{"compound": "orthorhombic Cu2SnSSe2", "space_group": "Cmc2_1, No. 36", "system": "(110) slab, d_slab = 11.8 Å", "method": "DFT-r2SCAN", "valence band maximum below the vacuum level [eV]": 5.18}
{"compound": "Ca2AsH", "space_group": "P4/nmm", "system": "(001) surface, 8.1 Å film", "method": "DFT-HSE06", "valence band maximum below the vacuum level [eV]": 3.39}
{"compound": "monoclinic ordered In0.5Al0.5Se", "space_group": "C2/c, No. 15", "system": "(010) slab, d_slab = 12.1 Å", "method": "r²SCAN+rVV10", "valence band maximum below the vacuum level [eV]": 5.71}
{"compound": "InSe2", "system": "sheet", "method": "DFT (LDA)", "valence band maximum below the vacuum level [eV]": 5.64}
{"compound": "KHgTlTe", "space_group": "F-43m", "system": "(110) surface, 8.5 Å film", "method": "DFT-HSE06", "remark": "doubtful: the cells may differ in a second way, such as a distortion that only some of them made, so their differences needn't come from the stated change", "valence band maximum below the vacuum level [eV]": 4.19}
{"compound": "monoclinic KScTi2O6", "space_group": "C2/c, No. 15", "system": "(001) slab, d_slab = 5.9 Å", "method": "EV93", "valence band maximum below the vacuum level [eV]": 5.24}
{"compound": "trigonal CdZn2Se3", "space_group": "P31m, No. 157", "system": "(10-10) slab, d_slab = 12.2 Å", "method": "DFT-PBEsol", "valence band maximum below the vacuum level [eV]": 5.66}
{"compound": "hexagonal CaHgO2", "space_group": "P6_3/mmc, No. 194", "system": "(11-20) slab, d_slab = 7.1 Å", "method": "DFT-HSE06", "valence band maximum below the vacuum level [eV]": 5.76}
{"compound": "rhombohedral Zn2In2O5", "space_group": "R3m, No. 160", "system": "(11-20) slab, d_slab = 5.2 Å", "method": "DFT-PBEsol", "valence band maximum below the vacuum level [eV]": 5.45}
{"compound": "CaInBr3", "system": "(010) film, ≈14 Å thick, In → Li substitution at the outermost In sites", "method": "DFT-PBEsol", "valence band maximum below the vacuum level [eV]": 6.01}
{"compound": "monoclinic Ba5SnS6", "space_group": "C2/m, No. 12", "system": "(010) slab, d_slab = 19.9 Å", "method": "r²SCAN+SOC", "valence band maximum below the vacuum level [eV]": 3.13}
{"compound": "InGaSeTe", "space_group": "P63mc", "system": "sheet, 1 layer", "method": "DFT (LDA)", "remark": "doubtful", "valence band maximum below the vacuum level [eV]": 6.01}
{"compound": "orthorhombic K2PdS2", "space_group": "Cmc2_1, No. 36", "system": "(010) slab, d_slab = 17.2 Å", "method": "HISS+SOC", "valence band maximum below the vacuum level [eV]": 4.10}
{"compound": "Na2TiTeO6", "space_group": "R-3", "system": "(11-20) surface, 8.1 Å film", "method": "DFT (LDA)", "valence band maximum below the vacuum level [eV]": 6.91}
{"compound": "orthorhombic Sn3ZnO4", "space_group": "Amm2, No. 38", "system": "sheet, 3-layer", "method": "DFT (LDA)", "remark": "doubtful", "valence band maximum below the vacuum level [eV]": 4.34}
{"compound": "monoclinic ordered In0.5Ga1.5NAs", "space_group": "Cm, No. 8", "system": "(010) slab, d_slab = 3.6 Å", "method": "DFT-PBEsol", "valence band maximum below the vacuum level [eV]": 5.25}
{"compound": "cubic CoPSe", "space_group": "P2_13, No. 198", "system": "(001) slab, d_slab = 13.8 Å", "method": "HSEsol", "valence band maximum below the vacuum level [eV]": 5.70}
{"compound": "Li2CaI4", "space_group": "C2/m", "system": "(110) surface, 4.3 Å film", "method": "DFT-HSE06", "valence band maximum below the vacuum level [eV]": 7.06}
{"compound": "SnSSe", "space_group": "C2/c", "system": "sheet, 1 layer", "method": "mBEEF", "valence band maximum below the vacuum level [eV]": 6.82}
{"compound": "tetragonal K4AgCl5", "space_group": "I4, No. 79", "system": "(100) slab, d_slab = 14.3 Å", "method": "HLE17", "valence band maximum below the vacuum level [eV]": 7.03}
{"compound": "In2AlSb3", "space_group": "Imm2", "system": "(010) surface, 20.3 Å film", "method": "HSE06@PBE", "valence band maximum below the vacuum level [eV]": 4.83}
{"compound": "rhombohedral SrCdAsI", "space_group": "R-3m, No. 166", "system": "sheet, 2-layer", "method": "HSE12", "valence band maximum below the vacuum level [eV]": 6.07}
{"compound": "FeSb2O6", "system": "(100) film, about 9 Å thick, with Se for the outermost O", "method": "DFT (LDA)", "valence band maximum below the vacuum level [eV]": 5.48}
{"compound": "orthorhombic BeHgZnS3", "space_group": "Imm2, No. 44", "system": "(100) slab, d_slab = 3.7 Å", "method": "DFT-HSE06", "valence band maximum below the vacuum level [eV]": 5.95}